Calculated properties

r2SCAN+rVV10 predicts that RbNbO2 (P63/mmc) has a volume of 13.5 Å³/atom.
DFT (r2SCAN) gives PtZn3P2 (P-4m2) a volume of 15.9 Å³/atom.
HSE06+D3 gives Y$_{2}$CI$_{2}$ (P$\bar{3}$m1) a volume of 25.6 Å³/atom.
DFT (r2SCAN) predicts that ZnInGaAl2 (I4mm) has a volume of 19.1 Å³/atom.